double perovskite Cs2NaInCl6 by DD-r2SCANH with spin-orbit coupling → DD-r²SCANH Eg(min. direct) − Eg(fundamental) 0.00 eV
yttrium silver telluride (YAgTe2) [P-421m] by DD-r2SCANH with spin-orbit coupling → DD-r²SCANH Eg(min. direct) − Eg(fundamental) 0.02 eV
ordered CuGaSe0.5S1.5 [C2] by DD-r2SCANH with spin-orbit coupling → DD-r²SCANH Eg(min. direct) − Eg(fundamental) 0.00 eV
Al4CO4 [Cmc21] by DD-r2SCANH → DD-r²SCANH Eg(min. direct) − Eg(fundamental) 0.15 eV
MgSc2Se4 spinel by DD-r2SCANH with spin-orbit coupling → DD-r²SCANH Eg(min. direct) − Eg(fundamental) 0.00 eV
Hf3SiO8 [P-43m] by DD-r2SCANH with spin-orbit coupling → DD-r²SCANH Eg(min. direct) − Eg(fundamental) 0.03 eV
Li2BaSiTe4 [I-42m] by DD-r2SCANH with spin-orbit coupling → DD-r²SCANH Eg(min. direct) − Eg(fundamental) 0.00 eV
ZrPtSn [F-43m] by DD-r2SCANH with spin-orbit coupling → DD-r²SCANH Eg(min. direct) − Eg(fundamental) 0.96 eV
ordered Mg0.75Hg0.25Te [P-43m] by DD-r2SCANH with spin-orbit coupling → DD-r²SCANH Eg(min. direct) − Eg(fundamental) 0.00 eV
strontium beryllium nitride (SrBe2N2) [I4/mcm] by DD-r2SCANH with spin-orbit coupling → DD-r²SCANH Eg(min. direct) − Eg(fundamental) 0.12 eV
indium aluminum nitride (InAl2N3) [Cmc21] by DD-r2SCANH with spin-orbit coupling → DD-r²SCANH Eg(min. direct) − Eg(fundamental) 0.00 eV
zirconium tin sulfide (ZrSnS3) [Pnma] by DD-r2SCANH with spin-orbit coupling → DD-r²SCANH Eg(min. direct) − Eg(fundamental) 0.00 eV
Mg2ZnBN3 [P63/mmc] by DD-r2SCANH with spin-orbit coupling → DD-r²SCANH Eg(min. direct) − Eg(fundamental) 0.00 eV
beta-Mg3As2 [P-3m1] by DD-r2SCANH with spin-orbit coupling → DD-r²SCANH Eg(min. direct) − Eg(fundamental) 0.27 eV
calcium tin oxide (CaSnO3) [Pnma] by DD-r2SCANH with spin-orbit coupling → DD-r²SCANH Eg(min. direct) − Eg(fundamental) 0.09 eV
lanthanum aluminum oxide (La3AlO6) [Cmc21] by DD-r2SCANH with spin-orbit coupling → DD-r²SCANH Eg(min. direct) − Eg(fundamental) 0.06 eV
monoclinic Y4Al2O9 by DD-r2SCANH with spin-orbit coupling → DD-r²SCANH Eg(min. direct) − Eg(fundamental) 0.06 eV
ordered ZnSe0.25S0.75 [R3m] by DD-r2SCANH with spin-orbit coupling → DD-r²SCANH Eg(min. direct) − Eg(fundamental) 0.00 eV
ThNBr [P4/nmm] by DD-r2SCANH with spin-orbit coupling → DD-r²SCANH Eg(min. direct) − Eg(fundamental) 0.14 eV
NbBO4 [I41/amd] by DD-r2SCANH with spin-orbit coupling → DD-r²SCANH Eg(min. direct) − Eg(fundamental) 0.02 eV
Sr2CaTeO6 [P21/c] by DD-r2SCANH with spin-orbit coupling → DD-r²SCANH Eg(min. direct) − Eg(fundamental) 0.09 eV
dolomite-type SrSn(BO3)2 [R-3] by DD-r2SCANH with spin-orbit coupling → DD-r²SCANH Eg(min. direct) − Eg(fundamental) 0.53 eV
Th2S3-type Ti2O3 by DD-r2SCANH → DD-r²SCANH Eg(min. direct) − Eg(fundamental) 0.10 eV
cadmium selenide (CdSe) [P63mc] by DD-r2SCANH with spin-orbit coupling → DD-r²SCANH Eg(min. direct) − Eg(fundamental) 0.00 eV